perovskite CaTiO$_{3}$:La,Ga (1 La_Ca + 1 Ga_Ti per 8 f.u.) (single stress-free SQS cell, P1, axes a$_{pc}$ ≤ b$_{pc}$ ≤ c$_{pc}$) was studied in PBEsol (remark: the same calculation in r2SCAN+rVV10 missed its lab check; the cell is polar, so this may be a frozen ferroelectric's response), where its soft-mode frequency along a equals 85 cm-1, its soft-mode frequency along b equals 79 cm-1, its soft-mode frequency along c equals 89 cm-1, its soft-mode share of the ionic permittivity along a equals 0.14, its soft-mode share of the ionic permittivity along b equals 0.35 and its soft-mode share of the ionic permittivity along c equals 0.19.
Within LDA, Ba-alloyed SrTiO$_{3}$ perovskite with 1 Ba on the Sr sublattice per 4 formula units ((001) epilayer, in-plane strain ε$_{∥}$ = 0%, space group Pm, pseudocubic a ≤ b) (remark: the same calculation in r2SCAN+rVV10 missed its lab check; for one orientation of the dopants; the cell is polar, so this may be a frozen ferroelectric's response; its symmetry isn't settled; r2SCAN+rVV10 missed a lab check of how strain shifts anatase's soft mode; omits the quantum motion that keeps real SrTiO3 non-polar) is found to have a soft-mode frequency along a of 68 cm-1, a soft-mode frequency along b of 68 cm-1, a soft-mode frequency along c of 62 cm-1, a soft-mode share of the ionic permittivity along a of 0.57, a soft-mode share of the ionic permittivity along b of 0.57 and a soft-mode share of the ionic permittivity along c of 0.90.
TiO$_{2}$:Al,F (rutile, 1 Al_Ti + 1 F_O in 16 f.u.) (most stable configuration found, cell and ions fully relaxed, Cm symmetry, ideal rutile axes (a ≤ b)) was studied in PBEsol (remark: the same calculation in r2SCAN+rVV10 missed its lab check; the cell is polar, so this may be a frozen ferroelectric's response; undoped rutile TiO2 comes out much too soft), where its soft-mode frequency along a equals 63 cm-1, its soft-mode frequency along b equals 63 cm-1, its soft-mode frequency along c equals 57 cm-1, its soft-mode share of the ionic permittivity along a equals 0.31, its soft-mode share of the ionic permittivity along b equals 0.31 and its soft-mode share of the ionic permittivity along c equals 0.70.
Within LDA, an anatase cell of 8 TiO$_{2}$ units with 2 La and 1 W occupying Ti positions (lowest-energy config. found, stress σ = 0, s.g. P1, ideal anatase axes a ≤ b) (remark: the same calculation in r2SCAN+rVV10 missed its lab check; the anatase cell is probably only metastable; the anatase cell is partly reconstructed) is found to have a soft-mode frequency along a of 43 cm-1, a soft-mode frequency along b of 492 cm-1, a soft-mode frequency along c of 182 cm-1, a soft-mode share of the ionic permittivity along a of 0.11, a soft-mode share of the ionic permittivity along b of 0.08 and a soft-mode share of the ionic permittivity along c of 0.09.
Within LDA, anatase-type TiO$_{2}$ doped with 1 Ti-site Y and 1 O-site Cl per 16 formula units (minimum-energy configuration among those sampled, fully optimized, Pm symmetry, axes as in undistorted anatase, ordered a ≤ b) (remark: the same calculation in r2SCAN+rVV10 missed its lab check; the cell is polar, so this may be a frozen ferroelectric's response; its symmetry isn't settled; one mode may be slightly unstable) is found to have a soft-mode frequency along a of 261 cm-1, a soft-mode frequency along b of -20 cm-1, a soft-mode frequency along c of 329 cm-1, a soft-mode share of the ionic permittivity along a of 0.27, a soft-mode share of the ionic permittivity along b of 0.46 and a soft-mode share of the ionic permittivity along c of 0.13.
Within PBEsol, Hf-alloyed BaTiO$_{3}$ perovskite with 4 Hf on the Ti sublattice per 8 formula units (a single unstressed quasirandom cell of Cc symmetry, pseudocubic lattice parameters a ≤ b ≤ c) (remark: the same calculation in r2SCAN+rVV10 missed its lab check; the cell is polar, so this may be a frozen ferroelectric's response) is found to have a soft-mode frequency along a of 99 cm-1, a soft-mode frequency along b of 144 cm-1, a soft-mode frequency along c of 144 cm-1, a soft-mode share of the ionic permittivity along a of 0.22, a soft-mode share of the ionic permittivity along b of 0.21 and a soft-mode share of the ionic permittivity along c of 0.21.
Within PBEsol, rutile TiO$_{2}$ with 1 Mg substituting for Ti and 1 Mg interstitial per 8 formula units (lowest-energy configuration found, relaxed to zero stress, space group P1, parent rutile axes with a ≤ b) (remark: the same calculation in r2SCAN+rVV10 missed its lab check; undoped rutile TiO2 comes out much too soft) is found to have a soft-mode frequency along a of 166 cm-1, a soft-mode frequency along b of 166 cm-1, a soft-mode frequency along c of 143 cm-1, a soft-mode share of the ionic permittivity along a of 0.15, a soft-mode share of the ionic permittivity along b of 0.20 and a soft-mode share of the ionic permittivity along c of 0.34.
a (100) superlattice of rutile TiO2 and HfO2 (2 and 1 cation planes in turn, stress-free, space group Pnn2, the ideal rutile cell's axes) was studied in LDA (remark: the same calculation in r2SCAN+rVV10 missed its lab check; the rutile cell can't hold a distortion that may lower it; the cell is polar, so this may be a frozen ferroelectric's response; undoped rutile TiO2 comes out much too soft), where its soft-mode frequency along a equals 175 cm-1, its soft-mode frequency along b equals 155 cm-1, its soft-mode frequency along c equals 102 cm-1, its soft-mode share of the ionic permittivity along a equals 0.57, its soft-mode share of the ionic permittivity along b equals 0.26 and its soft-mode share of the ionic permittivity along c equals 0.29.
an anatase cell of 8 TiO$_{2}$ units with 1 La and 1 Ta occupying Ti positions (lowest-energy config. found, stress σ = 0, s.g. P1, ideal anatase axes a ≤ b) was studied in LDA (remark: the same calculation in r2SCAN+rVV10 missed its lab check; the cell is polar, so this may be a frozen ferroelectric's response), where its soft-mode frequency along a equals 241 cm-1, its soft-mode frequency along b equals 74 cm-1, its soft-mode frequency along c equals 357 cm-1, its soft-mode share of the ionic permittivity along a equals 0.26, its soft-mode share of the ionic permittivity along b equals 0.51 and its soft-mode share of the ionic permittivity along c equals 0.28.
Within LDA, rutile TiO2 with 1 Ba for Ti and 2 interstitial H in 16 formula units (lowest arrangement found, stress-free, space group P1, the ideal rutile cell's axes a ≤ b) (remark: the same calculation in r2SCAN+rVV10 missed its lab check; the rutile cell is partly reconstructed; the rutile cell can't hold a distortion that may lower it; the cell is polar, so this may be a frozen ferroelectric's response; undoped rutile TiO2 comes out much too soft) is found to have a soft-mode frequency along a of 25 cm-1, a soft-mode frequency along b of 25 cm-1, a soft-mode frequency along c of 185 cm-1, a soft-mode share of the ionic permittivity along a of 0.35, a soft-mode share of the ionic permittivity along b of 0.29 and a soft-mode share of the ionic permittivity along c of 0.23.
Within r2SCAN+rVV10, a rutile TiO$_{2}$/ZrO$_{2}$ (001) superlattice (5 and 1 cation planes in turn, stress-free, space group Cmcm, the ideal rutile cell's axes a ≤ b) (remark: this method missed its lab check; the rutile cell can't hold a distortion that may lower it; undoped rutile TiO2 comes out much too soft) is found to have a soft-mode frequency along a of 143 cm-1, a soft-mode frequency along b of 143 cm-1, a soft-mode frequency along c of 44 cm-1, a soft-mode share of the ionic permittivity along a of 0.62, a soft-mode share of the ionic permittivity along b of 0.62 and a soft-mode share of the ionic permittivity along c of 0.81.
Within PBEsol, perovskite CaHfO3 ((110) film at -2% biaxial strain, space group Pnma, pseudocubic axes a ≤ b) (remark: the same calculation in r2SCAN+rVV10 missed its lab check; r2SCAN+rVV10 missed a lab check of how strain shifts anatase's soft mode) is found to have a soft-mode frequency along a of 168 cm-1, a soft-mode frequency along b of 168 cm-1, a soft-mode frequency along c of 88 cm-1, a soft-mode share of the ionic permittivity along a of 0.10, a soft-mode share of the ionic permittivity along b of 0.10 and a soft-mode share of the ionic permittivity along c of 0.13.
rutile TiO2 ((110) film strained 50% of the way to the lattice of MoO2, space group Imma, the ideal rutile cell's axes a ≤ b) was studied in LDA (remark: the same calculation in r2SCAN+rVV10 missed its lab check; r2SCAN+rVV10 missed a lab check of how strain shifts anatase's soft mode; undoped rutile TiO2 comes out much too soft), where its soft-mode frequency along a equals 122 cm-1, its soft-mode frequency along b equals 122 cm-1, its soft-mode frequency along c equals 116 cm-1, its soft-mode share of the ionic permittivity along a equals 0.15, its soft-mode share of the ionic permittivity along b equals 0.15 and its soft-mode share of the ionic permittivity along c equals 0.27.
anatase TiO$_{2}$ with 1 Ti replaced by Si in a supercell of 16 formula units (unstressed P$\bar{4}$m2 structure, a ≤ b in the ideal anatase setting) was studied in LDA (remark: the same calculation in r2SCAN+rVV10 missed its lab check), where its soft-mode frequency along a equals 245 cm-1, its soft-mode frequency along b equals 245 cm-1, its soft-mode frequency along c equals 328 cm-1, its soft-mode share of the ionic permittivity along a equals 0.13, its soft-mode share of the ionic permittivity along b equals 0.13 and its soft-mode share of the ionic permittivity along c equals 0.15.
Within LDA, anatase TiO$_{2}$:Ga,Li (1 Ga replacing Ti, 1 interstitial Li, 16-formula-unit cell) (lowest-energy config. found, stress σ = 0, s.g. C2, ideal anatase axes a ≤ b) (remark: the same calculation in r2SCAN+rVV10 missed its lab check) is found to have a soft-mode frequency along a of 244 cm-1, a soft-mode frequency along b of 244 cm-1, a soft-mode frequency along c of 333 cm-1, a soft-mode share of the ionic permittivity along a of 0.28, a soft-mode share of the ionic permittivity along b of 0.28 and a soft-mode share of the ionic permittivity along c of 0.19.
perovskite SrTiO3 with 1 Zn for Ti and 1 O vacancy in 8 formula units (lowest arrangement found, stress-free, space group Pm, pseudocubic axes a ≤ b ≤ c) was studied in LDA (remark: the same calculation in r2SCAN+rVV10 missed its lab check; the cell is polar, so this may be a frozen ferroelectric's response; omits the quantum motion that keeps real SrTiO3 non-polar), where its soft-mode frequency along a equals 102 cm-1, its soft-mode frequency along b equals 90 cm-1, its soft-mode frequency along c equals 89 cm-1, its soft-mode share of the ionic permittivity along a equals 0.26, its soft-mode share of the ionic permittivity along b equals 0.16 and its soft-mode share of the ionic permittivity along c equals 0.53.